Calculated properties

Formula, Space group, Functional, Result
Ag1 Cu2 F7 Tl2, "I4/mmm, No. 139", r2SCAN+U, minimum copper–fluorine bond distance d_min 1.88 angstrom; minimum silver–fluorine bond distance d_min 2.75 angstrom; minimum thallium–fluorine bond distance d_min 2.84 angstrom
ordered Ti2Ga0.5Al2.5, "P4/m, No. 83", DFT (r2SCAN), minimum titanium–aluminum bond distance d_min 2.69 angstrom; smallest aluminum–aluminum separation d_min 2.71 angstrom; minimum gallium–aluminum bond distance d_min 2.78 angstrom
La2 Pd9 Y1, "P4/mmm, No. 123", DFT (r2SCAN), smallest palladium–palladium separation d_min 2.89 angstrom; minimum yttrium–palladium bond distance d_min 2.89 angstrom; minimum lanthanum–palladium bond distance d_min 2.95 angstrom
Ce1 Pb1 Rh1, "P-62m, No. 189", DFT (r2SCAN), minimum rhodium–lead bond distance d_min 2.83 angstrom; minimum cerium–rhodium bond distance d_min 3.08 angstrom
Mo1 O6 Pr2, "I41/acd, No. 142", DFT (r2SCAN), minimum molybdenum–oxygen bond distance d_min 1.78 angstrom; minimum praseodymium–oxygen bond distance d_min 2.35 angstrom
Co1 Ni1 Ta1 Zn1, "F-43m, No. 216", DFT (r2SCAN), minimum cobalt–zinc bond distance d_min 2.56 angstrom; minimum tantalum–nickel bond distance d_min 2.56 angstrom
C9H11NOS, "P-1, No. 2", r2SCAN+rVV10, minimum hydrogen–nitrogen bond distance d_min 1.02 angstrom; minimum carbon–hydrogen bond distance d_min 1.08 angstrom; minimum carbon–oxygen bond distance d_min 1.33 angstrom; smallest carbon–carbon separation d_min 1.39 angstrom; minimum carbon–sulfur bond distance d_min 1.68 angstrom
FePO4 (ferric phosphate), "P-1, No. 2", r2SCAN+U, minimum phosphorus–oxygen bond distance d_min 1.52 angstrom; minimum iron–oxygen bond distance d_min 1.88 angstrom
Cr9CoB6, I4/m, DFT (r2SCAN), smallest boron–boron separation d_min 1.80 angstrom; minimum cobalt–boron bond distance d_min 2.14 angstrom; minimum chromium–boron bond distance d_min 2.17 angstrom
K1 O8 P2 Pt1, "P-3, No. 147", DFT (r2SCAN), minimum phosphorus–oxygen bond distance d_min 1.49 angstrom; minimum platinum–oxygen bond distance d_min 1.96 angstrom; minimum potassium–oxygen bond distance d_min 2.92 angstrom
Cu4 Ga3 La2 Mg1, "P-4m2, No. 115", DFT (r2SCAN), minimum copper–gallium bond distance d_min 2.41 angstrom; minimum magnesium–copper bond distance d_min 2.56 angstrom; minimum lanthanum–copper bond distance d_min 3.19 angstrom
RuRhPd2, R3m, DFT (r2SCAN), minimum ruthenium–rhodium bond distance d_min 2.58 angstrom; minimum ruthenium–palladium bond distance d_min 2.71 angstrom; smallest palladium–palladium separation d_min 2.74 angstrom
Ba2ZnAl2, Immm, DFT (r2SCAN), minimum zinc–aluminum bond distance d_min 2.55 angstrom; minimum barium–aluminum bond distance d_min 3.62 angstrom
Na2NpBr6, P42/mnm, r2SCAN+U, minimum neptunium–bromine bond distance d_min 2.78 angstrom; minimum sodium–bromine bond distance d_min 2.96 angstrom
Al1 Ir2 La1 Y1, "Imm2, No. 44", DFT (r2SCAN), minimum iridium–aluminum bond distance d_min 2.55 angstrom; minimum lanthanum–iridium bond distance d_min 3.02 angstrom; minimum yttrium–iridium bond distance d_min 3.04 angstrom
F6 Re1 Zn1, "R-3, No. 148", DFT (r2SCAN), minimum rhenium–fluorine bond distance d_min 1.96 angstrom; minimum zinc–fluorine bond distance d_min 2.02 angstrom
NiPd2As4, C2/m, DFT (r2SCAN), minimum nickel–arsenic bond distance d_min 2.37 angstrom; minimum palladium–arsenic bond distance d_min 2.48 angstrom
HfNi5Ge, P4/mmm, DFT (r2SCAN), minimum nickel–germanium bond distance d_min 2.34 angstrom; minimum hafnium–nickel bond distance d_min 2.61 angstrom; smallest nickel–nickel separation d_min 2.61 angstrom
CsRbZrF6, P-31c, DFT (r2SCAN), minimum zirconium–fluorine bond distance d_min 2.02 angstrom; minimum rubidium–fluorine bond distance d_min 2.81 angstrom; minimum cesium–fluorine bond distance d_min 3.02 angstrom
Cr3 Ir4 Ru1, "Pmma, No. 51", DFT (r2SCAN), minimum chromium–iridium bond distance d_min 2.66 angstrom; minimum chromium–ruthenium bond distance d_min 2.66 angstrom
TmAg2In, Fm-3m, DFT (r2SCAN), minimum silver–indium bond distance d_min 2.98 angstrom; minimum thulium–silver bond distance d_min 2.98 angstrom
Li2Tl2PuSe4, C2/m, r2SCAN+rVV10, minimum lithium–selenium bond distance d_min 2.52 angstrom; minimum plutonium–selenium bond distance d_min 2.84 angstrom; minimum thallium–selenium bond distance d_min 3.31 angstrom
La6 S3 Sb1 Se2, "C2/m, No. 12", r2SCAN+rVV10, minimum lanthanum–sulfur bond distance d_min 2.92 angstrom; minimum lanthanum–selenium bond distance d_min 3.07 angstrom; minimum lanthanum–antimony bond distance d_min 3.14 angstrom
Mg1 Pd4 Y1 Zn2, "R-3m, No. 166", DFT (r2SCAN), minimum magnesium–palladium bond distance d_min 2.56 angstrom; minimum palladium–zinc bond distance d_min 2.66 angstrom; minimum yttrium–palladium bond distance d_min 2.87 angstrom
Ba4 I2 Rh1 Te1, "P2/m, No. 10", r2SCAN+rVV10, minimum barium–rhodium bond distance d_min 2.96 angstrom; minimum barium–tellurium bond distance d_min 3.40 angstrom; minimum barium–iodine bond distance d_min 3.55 angstrom
Tl2Cu2USe4, C2/m, r2SCAN+rVV10, minimum copper–selenium bond distance d_min 2.44 angstrom; minimum uranium–selenium bond distance d_min 2.82 angstrom; minimum thallium–selenium bond distance d_min 3.26 angstrom
C9H9NO5S, "P-1, No. 2", r2SCAN+rVV10, minimum hydrogen–oxygen bond distance d_min 0.97 angstrom; minimum hydrogen–nitrogen bond distance d_min 1.03 angstrom; minimum carbon–hydrogen bond distance d_min 1.08 angstrom; minimum carbon–nitrogen bond distance d_min 1.33 angstrom; smallest carbon–carbon separation d_min 1.37 angstrom; minimum carbon–oxygen bond distance d_min 1.38 angstrom
Mg2Pt8As, P4/mmm, DFT (r2SCAN), minimum platinum–arsenic bond distance d_min 2.53 angstrom; smallest platinum–platinum separation d_min 2.77 angstrom; minimum magnesium–platinum bond distance d_min 2.78 angstrom
Au1 Li3 O2, "P42/mnm, No. 136", DFT (r2SCAN), minimum lithium–oxygen bond distance d_min 1.84 angstrom; minimum gold–oxygen bond distance d_min 2.02 angstrom
LaAsO3, P21/m, DFT (r2SCAN), minimum arsenic–oxygen bond distance d_min 1.76 angstrom; minimum lanthanum–oxygen bond distance d_min 2.54 angstrom
Ag8 Ca3, "Im-3m, No. 229", DFT (r2SCAN), smallest silver–silver separation d_min 2.78 angstrom; minimum calcium–silver bond distance d_min 3.12 angstrom
Fe2O(BO3), Pmc21, r2SCAN+U, minimum boron–oxygen bond distance d_min 1.36 angstrom; minimum iron–oxygen bond distance d_min 1.90 angstrom